Computed values

Within r2SCAN+rVV10, a surface Ni atom (bonded to 4 Si, and to In of the adsorbate; 0.1 Å below the adsorbate-free surface's top heavy atom; one of 2 alike) beside reacted InMe3 (split into CH3In (on Ni and Si) and 2 × CH3 (on Si)) on bare NiSi(010), in the setting Pnma, whose b is the shortest axis (coverage 0.89 per nm²) (remark: the thin slab distorts; the surface is metastable, as it has a lower form; other products may be lower) is found to have a shortest bond length Ni-Si of 2.19 Å, a longest bond length Ni-Si of 2.37 Å and a bond length Ni-In (to the adsorbate) of 2.77 Å.